Simulation summary

LAK on r2SCAN geometries predicts that an O atom (bonded to 1 In, 1 Ga and 2 Zn at 1.88 to 2.25 Å) in In-Ga-Zn oxide (amorphous, 1:3:6 metal atomic ratio) (quenched sample no. 3, free of defects) (remark: such values missed their lab check; a learned potential made the glass) has a ¹⁷O quadrupolar coupling constant C_Q of -2.80 MHz. B2GP-PLYP-D3(BJ)//ωB97X-D3(BJ) gives the gas-phase dissociation Mo(vinyl)F5 → Mo(vinyl)F4 + F (remark: not checked against measurements) a bond dissociation energy at 0 K of 3.09 eV. r2SCAN predicts that slip by 1/3[1-100] on (0001) in Ru (P63/mmc) (under 2% tensile biaxial strain in the plane) (remark: not checked against measurements) has an unstable stacking fault energy γ_usf with relaxation only normal to the slip plane of 1039 mJ/m², a position of the unstable stacking fault as a fraction of the slip vector (normal relaxation only) of 0.58, an ideal shear strength (atoms relaxed only normal to the slip plane) of 18.49 GPa and a generalised stacking fault energy at complete slip, with relaxation restricted to the normal direction of 739 mJ/m². r2SCAN+rVV10//PBE0-D3(BJ) predicts that the gas-phase reaction AlH2(CH3CH(CH3)O) → AlH3 + CH3C(CH3)O (remark: the same calculation in ωB97M-V missed its lab check on main-group barriers; the saddle lies below the separated products) has a transition-state enthalpy relative to reactants at 298 K, one step of 111.8 kJ/mol. r2SCAN-D4/SMD//B3LYP-D4 with 12 explicit outer waters gives the aqueous equilibrium C2H10N2²⁺ ⇌ C2H9N2⁺ + H⁺ (ligand, in any protonation state: ethylenediamine) (remark: the method's mean absolute error on like measurements is 2.0 log units; a structure keeps a stray imaginary mode) an ionisation constant pKa at 25 °C of 5.5. r2SCAN ΔSCF on HSE06 geometries predicts that a Si atom (bonded to 4 O at 1.59 to 1.63 Å; 2.9 Å from the defect's centre; 1.6 Å into the amorphous SiO2 from the interface) at an O vacancy (charge +2; 0.7 Å into the amorphous SiO2 from the interface) in a stack of o-Hf0.5Zr0.5O2(100) on a-SiO2 (remark: atoms' shifts narrowly missed their lab check; one small model of the interface; the alloy is an ordered stand-in; atoms move off their sites; the frozen core made Si's shifts 12% too large in test molecules) has a Si 2p chemical shift relative to the same atom in the absence of the defect of 0.73 eV. PBEsol ΔSCF on r2SCAN+rVV10 geometries gives an N atom (in C4H13N2Si; bonded to 2 C and Si, and to Si of the surface) of reacted SiH(NMe2)3 (split into C4H13N2Si (on Si) and C2H6N (on Si)) on clean Si(100)-p(2×2) with buckled dimers (adsorbed at an areal density of 0.85/nm²) (remark: its lab check passed, but had no case like this; other products may be lower) a N 1s core ionization energy (relative to the vacuum level of the surface with no adsorbate, calibrated using one experimental peak) of 405.23 eV. a mean-field microkinetic model on RPBE//rev-vdW-DF2 (worse than guessing on published processes) predicts that thermal ALD of RuSi on Ru/Si-terminated CsCl-type RuSi(110) from Ru(acac)2(CO)2, then SiH2Cl2 (doses: 10 Pa for 2 s then 100 Pa for 10 s, with 5 s purges, acac: acetylacetonate) (remark: this model missed its lab check; the model has no sink for the precursor's carbon, so any that stays limits growth; some by-products' volatility is assumed; saturation is unsure, as dense layers rebuild the surface; no growth of RuSi; that may be false, as this functional puts deposition too far uphill) has a net number of Ru atoms deposited per unit area per cycle at 400 °C of 0.00 atoms/nm² and a net number of Si atoms deposited per unit area per cycle at 400 °C of 0.00 atoms/nm². RPBE//rev-vdW-DF2 predicts that the reaction Ti(N(CH3)2)2Cl2* → Ti(CH3NCH2)(N(CH3)2)Cl2* + H* on Al-terminated Al3Ti(110) (remark: this method puts whole depositions too far uphill) has a ΔEr (each adsorbed species calculated separately) of 0.61 eV. LDA predicts that polar orthorhombic (Pca21) HfO2 with Ba on 6.25% of the cation sites and compensating vacancies on 3.12% of the O sites (fully relaxed Hf30Ba2O62 supercell, one special quasi-random structure) (remark: not checked against measurements) has an a-axis lattice parameter of 5.226 angstrom, a cell length b of 4.973 angstrom and a lattice constant c of 5.054 angstrom. HSE06 gives Mo-site Sb in free-standing 2H-MoS2 single layer (remark: such sites, shapes and spins missed their lab check) a nearest-neighbor Sb–S distance in charge state -1 of 2.50 angstrom and a Bader charge of the Sb atom in charge state -1 of 1.68 e. transition-state theory on rev-vdW-DF2//r2SCAN+rVV10 predicts that the reaction HBpin → C6H12BO2* + H* (by C-H scission, on the surface's metal atoms; HBpin = pinacolborane) on bare (100) face of TiN (1.16 nm² supercell, gas pressure 10 Pa) (remark: this method missed its lab check on sticking probabilities; with estimated vibrations) has a log10(k/s⁻¹) from the adsorbed state at 250 °C of -6.5.